Simulation summary

crystal, space group, theory, remark, result
Cs2AgErBr6, "Fm-3m, no. 225", DFT (r2SCAN), 4f levels left out, theoretical least direct gap 4.26 eV; theoretical band gap with spin-orbit coupling 3.65 eV
CuAu3TeSe, "R3m, no. 160", HSE06+D3, -, theoretical least direct gap 2.13 eV; theoretical band gap with spin-orbit coupling 1.84 eV; density 9.76 g/cm³; energy above competing phases 245 meV/atom